* copper (Cu) (Fm$\bar{3}$m), ordered La-for-Cu substitution (1 per 16 Cu sites), neutral Im-3m Cu$_{15}$La cell, [110] uniaxial tensile loading, all other stresses relaxed to zero: PBEsol (remark: not checked against measurements; earlier instabilities weren't tested) ideal tensile strength (first peak of the true stress) 1.81 GPa, engineering tensile strain at the peak stress 5.0 %, change in the ideal tensile strength from the pure host's -68.2 %